Crystal, Space group, Functional, Remark, Formation energy [eV/atom]
Li2ReCl6, R-3, LDA, doubtful: it includes the strain energy of another functional's geometry, -1.46